| Crystal | Symmetry | System | experiment | Theory | Remark | Result |
|---|---|---|---|---|---|---|
| Ag₄SnSb | P4/mmm | (110)-plane biaxial strain: +0.5% | - | HSE06 | - | electronic density of states near the Fermi level (within about 0.2 eV) 0.350 states/eV per atom |
| RuAl₃ | Cmcm | with the lattice vectors of NiAl₃ | - | r2SCAN | - | mean nearest-neighbour distance 2.474 Å; average Ru-site bond length (9 nearest neighbors) 2.495 Å |
| TiVS₃Se | Cm | - | - | r2SCAN | doubtful: it includes the strain energy of another functional's geometry | ΔEf -1.2 eV atom⁻¹ |
| NaCl-type magnesium selenide | - | uniaxial [111] strain of -2% | unstrained MgSe (zinc blende, F-43m): band gap 4.05 eV (300 K) | r2SCAN | - | computed energy gap 2.3 eV |
| LiMg₂Hf₃Ir₆ | Immm | - | - | PBEsol | - | θD^el 319.9 K |
| SrPdMnGe₂ | F222 | - | - | HISS | doubtful | mean atomic volume 20 A^3/atom |
| Rb₂CdSnCl₆ | R3̄ | - | - | PBEsol | - | hole effective mass (harmonic mean over directions) 0.707 m_0 |
| Zr₄TiZn | P4/mmm | - | - | HSE06 | doubtful: it includes the strain energy of another functional's geometry | ΔEf 0.0 eV atom⁻¹ |